- the aqueous cleavage of the Si-Sn bond of SiH2(OH)-SnH3 (a cluster model of SiGeSn) by HF2⁻, 3 further explicit waters, etchant at 1 mol/L, direct path with no adduct: ωB97M-V/SMD//B3LYP-D4 (remark: this method missed its lab check) free energy of TS4 (2 hydrogen transfers) relative to the isolated reactants at 25 °C 6.3 kJ/mol, product-complex free energy at 25 °C, referenced to the free reactants -92.9 kJ/mol
- trivalent silicon defect (neighbors: 2 Ge + 1 O) near the interface of Si-lattice-matched strained Si0.75Ge0.25(001) with a HfO2-on-SiO2 dielectric, 0.4 Å into the Si0.75Ge0.25 from interface 4, the lower (001) face of Si0.75Ge0.25 against SiO2, total charge 0, reaction: Si• + H2O → Si-OH + H: r2SCAN + harmonic transition-state theory (remark: one path at one site in one model; the released atom ends up bonded, not free; only H's modes are counted; no tunnelling; not checked against measurements) hydrogen-to-deuterium isotope effect on the forward reaction rate at 125 °C 6.7, hydrogen-to-deuterium isotope effect on the forward reaction rate at 400 °C 3.1